Calculated properties

a-In2O3, O atom (bonded to 3 In at 2.08 to 2.12 Å), defect-free, melt-quenched sample 3 | DFT-r2SCAN (remark: such values missed their lab check; a learned potential made the glass) | ¹⁷O quadrupolar coupling constant C_Q: 4.87 MHz | EFG tensor asymmetry: 0.53
GeAsSe in Pnna, #52, O_i | DFT-HSE06 (remark: a lower state may be missing; a further charge may be stable; a charge may not be stable; this method missed its lab check) | max. stable charge state q: 0.00 e | lowest stable defect charge state: -2 e
hydroxylated α-Al2O3(0001), with 15.3 bridging OH per nm², gain peak (mostly the C-H stretch of CH bonded to two C) in the infrared difference spectrum (after less before, reacting groups only, field normal to the surface, 20 cm-1 line width) of the step O-H* + Hf(MeCp)2Me(OMe) → O-Hf(MeCp)2(OMe)* + CH4, 1.4 nm² cell | r²SCAN+rVV10 (remark: not checked against measurements; the product may have lower forms) | IR band strength gained per cell, quoted for a single line with the same peak height: 12 km/mol
hydrogen interstitial (H_i) in amorphous InGaZnO4, mean value over the sites | HSE06 (relaxed in HSE06) (remark: a learned potential made the glass; not checked against measurements) | lowest barrier for a single proton hop to another O in the +1 charge state: 0.69 eV